Simulation summary

| crystal | symmetry | case | method | remark | result |
|---|---|---|---|---|---|
| TaReSe₄ | P6̄m2, no. 187 | at 2 gigapascals | PBE | - | mean density of states in a window of roughly ±0.2 eV centred on EF 0.760 states/eV per atom |
| ordered W₀.₇₅Mo₀.₂₅Se₂ | Imm2, no. 44 | +3% [001] uniaxial strain | r2SCAN | - | computed Eg 0.96 eV |
| KLaTi2O6 | Fm-3m | - | LDA | - | E_f -3.38 eV per atom |
| W₄S₄Se₃Te | Pm, no. 6 | - | HSE06@PBE | - | computed Eg 1.35 eV |
| NbWN₂Br₂ | P6̄m2, no. 187 | - | PBE | - | mean density of states in a window of roughly ±0.2 eV centred on EF 0.737 states/eV per atom |
| MoSi₃C₄ | P3m1, no. 156 | applied [112̄0]–[11̄00] shear of +4.5% | MACE-MPA-0 (machine-learned potential) | - | strain energy 8.585 meV atom⁻¹; shear stress component 5.566 GPa |
| Mn2SiO4 | Fd-3m | - | PBEsol | not the ground state | net spin moment 1.40 Bohr magnetons per atom |
| ZrTi₂O₆ | C2, no. 5 | -1.5% (100) biaxial strain | PBEsol | - | d_max from Zr to its first coordination shell 1.958 Å |